First-principles data

| compound | symmetry | case | theory | remark | result |
|---|---|---|---|---|---|
| CoPt<sub>2</sub>Ni | Pmm2, no. 25 | neutral point defect V<sub>Co</sub>, 32 atoms/cell | r2SCAN+rVV10 | - | electronic density of states near the Fermi level (within about 0.4 eV) 0.914 states/eV per atom; spin polarization near the Fermi level -59.86 %; net spin magnetization integrated over the cell 27.26 μB; largest atomic spin magnetic moment 2.220 μB |
| La5Sn3Cl | P63/mcm | neutral Sn vacancy, 36-atom cell | DFT (PBEsol) | doubtful: the average over energy may be far from the value at the Fermi level itself, and can even change the other way | electronic density of states near the Fermi level (within about 0.4 eV) 0.908 states/eV per atom |
| Fe<sub>4</sub>Co<sub>3</sub>Ni | Pmmm, no. 47 | neutral point defect Co<sub>Ni</sub>, 32 atoms/cell | DFT (PBEsol) | - | electronic density of states near the Fermi level (within about 0.4 eV) 0.950 states/eV per atom; spin polarization near the Fermi level -67.33 %; net spin magnetization integrated over the cell 67.77 μB; largest atomic spin magnetic moment 2.744 μB |
| Ti<sub>3</sub>VC<sub>3</sub> | Cmcm, no. 63 | neutral point defect Ti<sub>i</sub>, 28 atoms/cell | r2SCAN+D3(BJ) | doubtful: the average over energy may be far from the value at the Fermi level itself, and can even change the other way | electronic density of states near the Fermi level (within about 0.4 eV) 0.424 states/eV per atom |